Simulation summary

When Ge on Co's site in fluorite-type CoSi2 [Fm-3m] is calculated with RPBE (remark: not checked against measurements), the relaxation volume ΔV_rel is 11.5 Å³, the biaxial strain coefficient of the formation energy, (001) plane, tensile strain positive is -92 meV/% and the strain coefficient of the formation energy for uniaxial stress along [100], tension positive is -28 meV/%.
We ran DFT-r2SCAN on a Se dopant on an O site in quartz (SiO₂) [P3₂21] (overall spin moment 1 μB when the defect charge is -1, 0 μB when it is -2, metastable arrangement when it is -1) (remark: one charge is never the lowest (negative U)) and found that its generalised configuration coordinate offset ΔQ between the -1 and -2 charge states is 4.08 amu^½ Å and its maximum displacement of any atom between the q = -1 and q = -2 geometries is 0.38 angstrom.
When a C dopant on an O site paired with a Si dopant on a Hf site in ordered Hf₀.₅Zr₀.₅O₂ [Pc] (atomically ordered alloy, global-minimum geometry for each charge state q) is calculated with DFT-HSE06 (remark: the supercell may bias an open shell's anisotropy; not checked against measurements), the biaxial strain coefficient of the formation energy ((001) plane, tensile strain positive) in charge state +1, Fermi energy at the valence-band maximum is -11 meV/% and the dE^f/dε under [100] uniaxial tension, charge state +1, EF = EV is -19 meV/%.
When a Ga atom (neighbours O at 1.79, 1.81, 1.87 and 1.88 Å; nearest metal Ga at 2.94 Å; 2.78 Å from the defect) at interstitial H (charge +1; as a hydroxyl; nearest metals Zn at 2.5 Å, Zn at 2.5 Å, In at 2.5 Å, Ga at 2.8 Å and Ga at 2.8 Å) in a-InGaZnO (In:Ga:Zn = 4:2:3) is calculated with LAK ΔSCF on r2SCAN geometries (remark: not checked against measurements; a learned potential made the glass; without the cell's charged background, about 0.2 eV higher per unit of positive charge), the Ga 2p chemical shift in binding energy, referenced to the average of all Ga sites in the defect-free film is 0.06 eV.
We ran DFT (LDA) on wurtzite GaN with Nd on 4.17% of the cation sites (stress-free, one quasi-random Ga46Nd2N48 cell) (remark: not checked against measurements) and found that its unit-cell edge length a is 3.182 angstrom and its lattice parameter c is 5.175 angstrom.
We ran RPBE//rev-vdW-DF2 on the reaction BHF2* → BF2* + H* on Rh(111) (remark: no saddle, as the path falls straight to the products; a reactant or product has no intact minimum) and found that its maximum energy along the proposed reaction path, relative to the gas-phase reactant is 0.10 eV.
We ran PBEsol on rescaled r2SCAN geometries on Nb [Im3̄m] (remark: not checked against measurements) and found that its bulk ballistic conductance per unit area along [110] at room temperature is 1.91 ×10¹⁵ S/m².
When substitutional I at the Sc site 2.6 Å below the Al/Sc-terminated Al₃Sc(111) surface (I displaced from the lattice site after relaxation) is calculated with rev-vdW-DF2 (remark: metastable, as a structure with a displaced host atom lies lower), the height of I relative to the top atomic plane of the clean surface is -1.26 angstrom, the Δr(I) relative to the lattice site is 1.34 angstrom, the I–Al NN distance is 2.91 angstrom, the I–Sc NN distance is 3.30 angstrom, the q_Bader(I) is -0.88 e and the largest shift in a host atom's position is 0.98 angstrom.